With HSE, we obtain for MnCo3Al4 [P4/mmm] a magnetic moment per atom of 0.4 μB per atom. Calculations on a (001)-oriented As1 La5 P4 surface [Immm] (10.6 Å film) with GGA-PBEsol yield a computed E$_{g}$ of 0.0 eV. Calculations on Np3 Se4 [I$\bar{4}$3d] with r²SCAN yield a DOS within ~0.4 eV of E$_{F}$ of 0.773 states/eV per atom, a spin polarization near the Fermi level of 90.94 % and a maximum local spin moment of 4.138 μ_B. With GGA-PBEsol, we obtain for the V$_{Ta}^{×}$ defect (site 2 of 3) in C6 Nb1 Ta5 [P$\bar{3}$m1] (48-atom cell) a DOS within ~0.4 eV of E$_{F}$ of 0.303 states/eV per atom. Calculations on Ba3 Nb2 O9 Sn1 [P$\bar{3}$m1] with SevenNet-0 (machine-learned potential) yield a formation energy from the elements of -2.6 eV/atom. With MACE-MPA-0 (machine-learned potential), we obtain for Mg4Ag3Sn [R-3m] a formation energy from the elements of -0.2 eV/atom. With r²SCAN, we obtain for the B$_{i}^{×}$ defect in C2 Hf3 Si1 [P6$_{3}$/mmc] (36-atom cell, from the pure elements) an E$_{f}$ of -0.3 eV. Calculations on Ag4 As1 Sb3 Se4 [Pm] with GGA-PBEsol yield a DOS within ~0.4 eV of E$_{F}$ of 0.131 states/eV per atom and an enthalpy of mixing ΔH$_{mix}$ from the Pnma end members AgSbSe and AgAsSe of -0.716 meV per atom. With GGA-PBEsol, we obtain for Ni substituting for Au in CuAuO2 [I4122] (1 in 8) a DOS within ~0.4 eV of E$_{F}$ of 0.487 states/eV per atom. With GGA-PBEsol, we obtain for the Fe$_{Cr}$ defect in hexagonal Cr$_{2}$N (16.7% Fe) a cell length a of 4.698 Å, a cell length c of 4.375 Å, an average nearest-neighbor distance at the 3-coordinate dopant site of 1.916 Å and a relative change in mean atomic volume of -0.668 %. Calculations on the Al$_{Co}$ defect in Ag1 Au2 Co1 In1 [P3m1] (1 in 6) with GGA-PBEsol (remark: doubtful) yield a total magnetic moment per cell of 6.118 μ_B. Calculations on the As$_{Te}$ defect (site 5 of 5) in Ge2 Sb4 Se3 Te5 [Cm] (1 in 15) with mBEEF (remark: doubtful: it includes the strain energy of another functional's geometry) yield a ΔE$_{sub}$ of 0.3 eV. Calculations on the V$_{O}^{×}$ defect (3-fold site) in O4 W1 Y1 [C2/c] (24-atom cell) with BLYP (remark: doubtful: the average over energy may be far from the value at the Fermi level itself, and can even change the other way) yield a DOS within ~0.4 eV of E$_{F}$ of 0.270 states/eV per atom. Calculations on the Re$_{Ti}$ defect in anti-CdI2-type Ti$_{2}$O (1 in 18) with OFR2 yield a DOS within ~0.4 eV of E$_{F}$ of 0.449 states/eV per atom. With HSE, we obtain for the Sn$_{Bi}$ defect in Bi1 Ca2 O6 Sc1 [P2$_{1}$/c] (1 in 4) (remark: doubtful: it includes the strain energy of another functional's geometry) a ΔE$_{sub}$ of -0.3 eV. Calculations on a neutral In vacancy (next to 10 In and 2 Y) in YIn7 [Fm-3m] (32-atom cell) with HSE yield a DOS within ~0.4 eV of E$_{F}$ of 0.443 states/eV per atom.